trigonal GeSiC in P-3m1 was studied in r2SCAN, where its formation energy equals 0.51 eV per atom. Within HSE06, hexagonal GeHgSeTe in P-6m2 (remark: doubtful: it includes the strain energy of another functional's geometry) is found to have a formation energy of -0.03 eV per atom.